Computed values

When the reaction Ni(CH2CHCH2)(Cp)* → Ni(CH2CHCH)(Cp)* + H* on Ni/Si-terminated NiSi(111) precovered with 1.7 CH2CHCH2 per nm² (A = 1.16 nm²) is calculated with rev-vdW-DF2 (remark: this method missed its lab check on clean surfaces' barriers; the clean surface was searched harder than the layer; it binds differently on the clean surface), the coverage-induced shift of the transition-state energy from its clean-surface value, both relative to the gas phase is -0.05 eV. When the reaction Ir(MeCp)(cod)* → Ir(cyclo[CCH2CH2CHCHCH2CH2CH])(MeCp)* + H* on Ir(211) precovered with 7.7 CO per nm² (1.82 nm² cell, cod: 1,5-cyclooctadiene) is calculated with r2SCAN+rVV10//rev-vdW-DF2 (remark: the same calculation in rev-vdW-DF2 missed its lab check on clean surfaces' barriers; it binds differently on the clean surface), the coverage-induced shift of the transition-state energy from its clean-surface value, both relative to the gas phase is 3.71 eV. When the reaction Ru(cymene)(chd)* → Ru(chd)* + cymene* on Ru(0001) precovered with 5.0 O per nm² (1.59 nm² cell, chd: 1,3-cyclohexadiene, cymene: p-cymene) is calculated with RPBE//rev-vdW-DF2 (remark: the clean surface's value is doubtful; DFT didn't follow the whole path), the coverage-induced shift of the transition-state energy from its clean-surface value, both relative to the gas phase is 0.41 eV. When the reaction AlCl3* → AlCl2* + Cl* on Al-terminated RuAl(100) precovered with 1.9 tmm per nm² (1.07 nm² cell, tmm: trimethylenemethane) is calculated with optB88-vdW//rev-vdW-DF2 (remark: the same calculation in rev-vdW-DF2 missed its lab check on clean surfaces' barriers; the saddle has no imaginary mode on a rigid slab; the saddle is mainly another motion than the bond's breaking; the clean surface's value is doubtful), the coverage-induced shift of the transition-state energy from its clean-surface value, both relative to the gas phase is 0.47 eV. We ran RPBE//rev-vdW-DF2 on the dissociation of adsorbed SiHCl3 into adsorbed SiHCl2 and Cl on the I-covered, Si-terminated NbSi2(10-12) surface (5.2 I nm⁻²) (A = 1.53 nm²) (remark: the clean surface's value is doubtful; it binds differently on the clean surface) and found that its coverage-induced shift of the transition-state energy from its clean-surface value, both relative to the gas phase is 2.03 eV. When Si2H6* → SiH3SiH2* + H* on Co/Si-terminated CoSi(100) with 1.9 (Cp) per nm² already adsorbed (A = 1.56 nm²) is calculated with r2SCAN+rVV10//rev-vdW-DF2 (remark: the same calculation in rev-vdW-DF2 missed its lab check on clean surfaces' barriers; the slab's lower magnetic state isn't used; the clean surface's value is doubtful; the clean surface's cell may differ in width), the coverage-induced shift of the transition-state energy from its clean-surface value, both relative to the gas phase is -0.06 eV. When the elementary reaction SiH3CH3* → SiH2CH3* + H* on the Si-terminated (111) surface of C54-phase TiSi2 at a preadsorbed I coverage of 5.9 nm⁻² (A = 1.36 nm²) is calculated with r2SCAN+rVV10//rev-vdW-DF2 (remark: the same calculation in rev-vdW-DF2 missed its lab check on clean surfaces' barriers; the layer has a lower arrangement that the search missed; the layer rearranges into a higher form than its reference, and a lower one may exist; it binds differently on the clean surface; the clean surface's value is doubtful), the coverage-induced shift of the transition-state energy from its clean-surface value, both relative to the gas phase is 0.88 eV. We ran rev-vdW-DF2 on the reaction RhCl(CO)2* → RhCl(CO)* + CO* on Rh(211) precovered with 3.7 Si per nm² (1.07 nm² cell) (remark: this method missed its lab check on clean surfaces' barriers; the clean surface's value is doubtful) and found that its coverage-induced shift of the transition-state energy from its clean-surface value, both relative to the gas phase is -0.10 eV. When the reaction TiCpCl3* → Ti(cyclo[CCHCHCHCH])Cl3* + H* on Al-terminated γ-TiAl(110) precovered with 6.6 H per nm² (1.37 nm² cell) is calculated with optB88-vdW//rev-vdW-DF2 (remark: the same calculation in rev-vdW-DF2 missed its lab check on clean surfaces' barriers; the layer has a lower arrangement that the search missed; counts from the reactant's rearranged layer; the top may be too high, as its layer is in a higher form than the reactant's; it binds differently on the clean surface), the coverage-induced shift of the transition-state energy from its clean-surface value, both relative to the gas phase is -0.71 eV. When the reaction Mo((CH3)3CN)2Cl2* → Mo(CH3C(CH2)(CH3)N)((CH3)3CN)Cl2* + H* on Mo(110) precovered with 14.3 Zn per nm² (A = 1.75 nm²) is calculated with optB88-vdW//rev-vdW-DF2 (remark: the same calculation in rev-vdW-DF2 missed its lab check on clean surfaces' barriers; the clean surface was searched harder than the layer), the coverage-induced shift of the transition-state energy from its clean-surface value, both relative to the gas phase is 4.93 eV. We ran rev-vdW-DF2 on the reaction Sc(acac)3* → Sc(acac)2* + acac* on Al/Sc-terminated Al3Sc(111) precovered with 15.3 Al per nm² (2.03 nm² cell, acac: acetylacetonate) (remark: this method missed its lab check on clean surfaces' barriers; the barrier may be far too high, as the path may not begin at the reactant's lowest pose; the surface itself rearranges; DFT didn't follow the whole path; it binds differently on the clean surface) and found that its coverage-induced shift of the transition-state energy from its clean-surface value, both relative to the gas phase is 0.92 eV. We ran optB88-vdW//rev-vdW-DF2 on the reaction Si3H8* → SiH3SiH2SiH2* + H* on Si-terminated Mo3Si(110) precovered with 14.8 F per nm² (1.35 nm² cell) (remark: the same calculation in rev-vdW-DF2 missed its lab check on clean surfaces' barriers; the layer has a lower arrangement that the search missed; the surface itself rearranges; counts from the reactant's rearranged layer; the top may be too high, as its layer is in a higher form than the reactant's; may include a further rebuilding of the surface; it binds differently on the clean surface) and found that its coverage-induced shift of the transition-state energy from its clean-surface value, both relative to the gas phase is 1.95 eV. We ran RPBE//rev-vdW-DF2 on the elementary step Ni(CH2CHCH2)2(ads) → Ni(CH2CHCH2)(CH2CCH2)(ads) + H(ads) on CH2CHCH2-precovered (2.9 nm⁻²) δ-Ni2Si(100) with Ni termination, indexed in the b < a < c setting (A = 1.05 nm²) (remark: the layer rearranges into a higher form than its reference, and a lower one may exist; it binds differently on the clean surface) and found that its coverage-induced shift of the transition-state energy from its clean-surface value, both relative to the gas phase is 2.87 eV. When the dissociation of adsorbed CH2C(CH2)N into adsorbed CH2CN and CH2 on the Si-terminated NiSi2(111) surface precovered with 15.6 silicon atoms per nm² (A = 1.15 nm²) is calculated with rev-vdW-DF2 (remark: this method missed its lab check on clean surfaces' barriers; the surface itself rearranges; the barrier may be too low, as DFT didn't follow the whole path), the coverage-induced shift of the transition-state energy from its clean-surface value, both relative to the gas phase is 0.36 eV. We ran r2SCAN+rVV10//rev-vdW-DF2 on the reaction Ni(acac)2* → Ni(acac)* + acac* on Al/Ni-terminated NiAl(110) precovered with 11.0 H per nm² (1.64 nm² cell, acac: acetylacetonate) (remark: the same calculation in rev-vdW-DF2 missed its lab check on clean surfaces' barriers; the saddle has no imaginary mode on a rigid slab; DFT didn't follow the whole path; the saddle is mainly another motion than the bond's breaking; the clean surface's value is doubtful; it binds differently on the clean surface) and found that its coverage-induced shift of the transition-state energy from its clean-surface value, both relative to the gas phase is 0.72 eV. We ran optB88-vdW//rev-vdW-DF2 on the reaction SiH3Cl* → SiH3* + Cl* on Si-terminated tetragonal WSi2(112) precovered with 12.9 O per nm² (1.24 nm² cell) (remark: the same calculation in rev-vdW-DF2 missed its lab check on clean surfaces' barriers; the surface itself rearranges; may include a further rebuilding of the surface; it binds differently on the clean surface) and found that its coverage-induced shift of the transition-state energy from its clean-surface value, both relative to the gas phase is 1.06 eV.